Calculations on the B_Ga–Mg_Ga pair in hexagonal gallium nitride (charge 0, spin 1/2, about C1 symmetry, nucleus: Ga with 4 N at 1.93 to 1.96 Å, 3.5 Å from the atom with the most spin) with hybrid DFT (HSE06) (remark: the isotropic part lacks core polarization) yield a principal value of A(⁶⁹Ga) closest to zero of -8.53 MHz, a ⁶⁹Ga principal hyperfine coupling constant (second largest in magnitude) of -9.82 MHz and a ⁶⁹Ga A-tensor eigenvalue of largest magnitude of -10.1 MHz.
With hybrid DFT (HSE06), we obtain for the Cl_O–Li_Ga pair in monoclinic gallium oxide (charge 0, spin 1/2, on the Ga site with 4 O at a mean 1.84 Å and the O site with 3 Ga at a mean 1.91 Å, about C1 symmetry, nucleus: Ga with 4 O at 1.82 to 1.89 Å, 1.89 Å from the atom with the most spin) (remark: the isotropic part lacks core polarization) a principal value of A(⁶⁹Ga) closest to zero of -73.9 MHz, a ⁶⁹Ga principal hyperfine coupling constant (second largest in magnitude) of -77.1 MHz and a ⁶⁹Ga A-tensor eigenvalue of largest magnitude of -78.9 MHz.